Computed values

Task: estimate the r2SCAN meta-GGA result for Ni at the Fe position in MnFe₂Co₉ (space group P4/mmm) (x_Ni = 12.5%).
Answer: lattice constant a 2.510 angstrom, unit-cell edge length c 21.35 angstrom, average distance from the dopant site to its 12 nearest neighbors 2.510 angstrom and relative change in volume per atom -0.414 %

Q: What does HSE06 hybrid DFT give for a neutral Cr vacancy (site 3 of 3) in CsCr₅S₈ (space group C2/m) (28-atom supercell) (remark: not the ground state; doubtful: a reported test of magnetic order or of stability may not show what is said of it)?
A: The total spin moment ms of the cell is 24 Bohr magnetons and the max. atomic spin moment ms is 2.952 Bohr magnetons.

Q: What does r2SCAN meta-GGA give for Sb at the As position in La₄GeAs₂ (space group I4̄2d) (substitution level 1/8)?
A: The lattice constant a is 9.314 angstrom, the unit-cell edge length c is 9.342 angstrom, the average distance from the dopant site to its 8 nearest neighbors is 3.315 angstrom and the relative change in volume per atom is 1.388 %.

Q: What does r2SCAN meta-GGA give for a neutral Mg-on-Cu antisite in MgCu2SnSe4 (space group I-42m) (32-atom cell, from the pure elements)?
A: The energy of formation is -1.32 eV.

Q: What does HSE03 give for the (100) surface of MgZn2Se3 (space group I-4m2) (10.1 Å film)?
A: The calculated minimum direct energy gap is 2.827 eV.

Task: estimate the r2SCAN meta-GGA result for Au at the Pt position in ScPtGe (space group Pnma) (substitution level 1/8).
Answer: DOS near EF (about ±0.4 eV) 0.364 states/eV per atom

Task: estimate the r2SCAN meta-GGA result for a neutral Cd antisite on the Pb site in Pb₂CdS₃ (space group P3̄m1) (24-atom cell, μi = μi(pure element)).
Answer: energy of formation 0.08 eV

Q: What does rev-vdW-DF2 give for As at the S position (site 7 of 7) in W₃SnS₇Se (space group P3m1) (substitution level 1/21)?
A: The DOS near EF (about ±0.4 eV) is 0.178 states/eV per atom.

Q: What does HSE06 hybrid DFT give for Cl substituting for Te in Cu3NbS2Te2 (space group Cmm2) (1 in 8) (remark: doubtful)?
A: The calculated widest DOS gap near the Fermi level EF is 0.962 eV.

Task: estimate the DFT (PBEsol) result for Hf substituting for V in Ti2V2GeSi (space group P4mm) (1 in 8).
Answer: DOS near EF (about ±0.4 eV) 0.629 states/eV per atom

Task: estimate the HLE17 result for Br at the Cl position in a sheet of TaGaOCl₄ (substitution level 1/16).
Answer: calculated widest DOS gap near the Fermi level EF 2.157 eV and calculated energy gap between occupied and unoccupied states 2.157 eV

Q: What does DFT (PBEsol) give for ScIn (space group P4/mmm)?
A: The DOS near EF (about ±0.4 eV) is 0.874 states/eV per atom.

Task: estimate the r2SCAN meta-GGA result for Cd at the Ag position in Ca₂Pd₂Ag (space group C2/m) (substitution level 1/6).
Answer: ΔE_sub -0.33 eV

Q: What does MACE-MPA-0 (machine-learned potential) give for Mn at the Ni position in Sc₃Ni₂Ga (space group P4/mmm) (substitution level 1/8)?
A: The ΔE_sub is 1.07 eV.

Q: What does HSE12s give for Zn at the Al position (next to 8 Al and 4 Rh) in Rh₂Al₅ (space group P6₃/mmc) (substitution level 1/20)?
A: The DOS near EF (about ±0.4 eV) is 0.191 states/eV per atom.

Task: estimate the rev-vdW-DF2 result for Sr3B2O6 (space group R-3c).
Answer: calculated widest DOS gap near the Fermi level EF 4.423 eV and calculated energy gap between occupied and unoccupied states 4.423 eV

Q: What does r2SCAN meta-GGA give for neutral Li at an interstitial site in Na₂Te₃Mo₃O₁₆ (space group C2) (24-atom supercell)?
A: The total spin moment ms of the cell is 1 Bohr magnetons.

Task: estimate the r2SCAN meta-GGA result for the (100) face of Pt₂AgZn₂ (space group P4/mbm) (7.3 Å slab).
Answer: average nearest-neighbor distance 2.589 angstrom, vertical distance between the film's topmost and bottommost nuclei 5.927 angstrom and minimum nearest-neighbour distance 2.540 angstrom

Q: What does DFT (PBEsol) give for a neutral O vacancy in LaTiO₃ (space group R3̄c) (30-atom cell, μi = μi(pure element))?
A: The energy of formation is 5.76 eV.

Task: estimate the r2SCAN meta-GGA result for the (010) face of HPbOI (space group Pnma) (8.3 Å slab).
Answer: electron affinity 2.25 eV

Q: What does r2SCAN-L give for NbCrN (space group P4/nmm)?
A: The DOS near EF (about ±0.2 eV) is 0.398 states/eV per atom.

Task: estimate the PET-OMat-S (machine-learned potential) result for Co₂NiAl₃ (space group P3m1).
Answer: G_Hill 50.80 GPa, modulus of elasticity (Hill average) 134.2 GPa, elastic modulus C11 188.3 GPa, elastic modulus C12 93.27 GPa, elastic modulus C13 73.58 GPa and elastic modulus C33 274.5 GPa

Task: estimate the r2SCAN+rVV10 result for a neutral Ni vacancy (site 2 of 2) in Pd₂Ni₂AgIn₅ (space group P3m1) (30-atom cell, μi = μi(pure element)).
Answer: energy of formation 0.40 eV

Task: estimate the r2SCAN+rVV10 result for the (10-10) surface of InGa3Al2N6 (space group P31m) (14.5 Å film).
Answer: ionization potential 6.16 eV

Q: What does r2SCAN+SOC give for ScPdSi (space group P6̄m2)?
A: The DOS near EF (about ±0.2 eV) is 0.366 states/eV per atom.

Task: estimate the MACE-MPA-0 (machine-learned potential) result for Zr₃C₂N (space group P3̄m1).
Answer: elastic modulus C44 188.6 GPa, Poisson's ratio (Voigt–Reuss–Hill average) 0.219, longitudinal sound velocity vl (polycrystalline) 8.693 km s⁻¹, transverse wave speed cT in a polycrystalline solid 5.213 km s⁻¹ and elastic-constant Debye temperature TD 733.4 K

Q: What does HSE06 hybrid DFT give for SrScIn (space group P4/nmm) (remark: doubtful: it includes the strain energy of another functional's geometry)?
A: The heat of formation is -0.40 eV/atom.

Task: estimate the r2SCAN+rVV10 result for a neutral N vacancy (next to 3 Sc and 3 Ti) in Sc₃Ti₅N₈ (space group R3̄m) (32-atom cell, μi = μi(pure element)).
Answer: energy of formation 4.14 eV

Q: What does DFT (PBEsol) give for the (100) face of Pd₄CuIn (space group C2/m) (12.5 Å slab)?
A: The electron work function is 4.59 eV.

Task: estimate the MS1 result for a neutral Se vacancy (site 3 of 3) in a sheet of HfSnSSe3 (24-atom cell, from the pure elements) (remark: doubtful: it includes the strain energy of another functional's geometry).
Answer: energy of formation 0.98 eV

Q: What does DFT-LDA give for baddeleyite TiO₂?
A: The calculated widest DOS gap near the Fermi level EF is 2.222 eV and the calculated energy gap between occupied and unoccupied states is 2.222 eV.
Experimentally, TiO2 (TiO2(B)) has a band gap of 3.0 eV (n-type).

Q: What does HISS+SOC give for the (100) face of KLi₂Sb (space group Pmmn) (14.2 Å slab)?
A: The calculated electronic band gap is 1.72 eV.